r²SCAN+rVV10 predicts that a loss peak (mostly the free N-H stretch of hydrogen-bonded NH2 bonded to Hf and Si) in the infrared difference spectrum (after less before, reacting groups only, field normal to the surface, 20 cm-1 line width) of the step N-HfCl2(NH2)* + NH3 → N-HfCl(NH2)2* + HCl (earlier: HfCl4 binds at N-H and loses Cl as HCl, then NH3 replaces the grafted group's Cl with NH2, releasing HCl) on β-Si$_3$N$_4$(0001) functionalized with NH$_2$ at 6.0/nm² and NH at 6.0/nm² (simulation cell of 1.5 nm²) (remark: such values missed their lab check in r2SCAN+rVV10; the product may have lower forms) has a vibrational frequency in the harmonic approximation of 3445 1/cm.
r²SCAN+rVV10 predicts that the band of the antisymmetric stretch of H bonded to Ru and Si (mixed with the symmetric stretch of H bonded to Ru and Si; 2 modes per cell) at the reacting site before the step SiH2Cl* → SiH2* + Cl* (earlier: SiH2Cl2 dissociates at its bond to Cl) on bare Ru(0001) (1.0 nm² cell) (remark: such values missed their lab check in r2SCAN+rVV10; two H had left the Si atom beforehand, which the equation doesn't show) has an intensity-weighted harmonic frequency ΣI_iω_i/ΣI_i of 524 1/cm and a harmonic frequency ω of the deuterated analog (D for H) of 386 1/cm.